According to DFT-HSE06, Zn on Al's site next to a vacancy of O in alpha-Al2O3 (R-3c) (charge +2, spin 1/2, about C1 symmetry, nucleus: O with 3 Al at 1.84 to 2.03 Å and 1 Zn at 2.01 Å, 2.55 Å from the atom with the most spin) has a ¹⁷O hyperfine coupling (A_xx + A_yy + A_zz)/3 of -27.5 MHz, a ¹⁷O anisotropic HFCC A_aniso (A∥ = A_iso + 2A_aniso) of -29.0 MHz, an integrated spin magnetization in the atom's Voronoi volume of 0.169 electrons, a s-orbital spin population in the atom's PAW sphere of 0.005 electrons and a p-projected spin magnetization within the atom's PAW sphere of 0.149 electrons.
According to r²SCAN on HSE06 geometries, Ge on Zr's site next to Hf on Zr's site in monoclinic ZrO2 (P21/c) (charge -1, spin 1/2, about C1 symmetry, nucleus: O with 3 Zr at 2.09 to 2.17 Å, 2.58 Å from the atom with the most spin) (remark: this charge is never the stable one; in a test radical the isotropic part was over 25% off the all-electron value) has a ¹⁷O hyperfine coupling (A_xx + A_yy + A_zz)/3 of -59.4 MHz and a ¹⁷O anisotropic HFCC A_aniso (A∥ = A_iso + 2A_aniso) of -9.47 MHz.
At the PBEsol on HSE06 geometries level, Mg on Hf's site next to interstitial Cu in monoclinic HfO2 (P21/c) (charge 0, spin 1/2, about C1 symmetry, nucleus: O with 1 Cu at 1.91 Å, 2 Hf at 2.07 to 2.16 Å and 1 Mg at 2.14 Å, 1.91 Å from the atom with the most spin) shows a ¹⁷O hyperfine coupling (A_xx + A_yy + A_zz)/3 of -38.0 MHz, a ¹⁷O anisotropic HFCC A_aniso (A∥ = A_iso + 2A_aniso) of -17.6 MHz, an electric quadrupole interaction constant eQV_zz/h of O-17 of -3.87 MHz and an integrated spin magnetization in the atom's Voronoi volume of 0.108 electrons.